Simulation summary

K3CoF6 (space group Fm-3m), +1.5% biaxial strain in the (001) plane by rSCAN → calculated band gap Eg 1.0 eV
Cu2O3 (copper(III) oxide) (space group Pn-3m, cubic) by r2SCAN+D3(BJ) → calculated band gap Eg 0.0 eV
GaB2Al3As6 (space group P31m, trigonal) by HSE06@PBE → calculated band gap Eg 1.3 eV
hafnium zirconium chromium nitride Hf2ZrCrN4 (space group Pmm2, orthorhombic) by r²SCAN → calculated band gap Eg 0.0 eV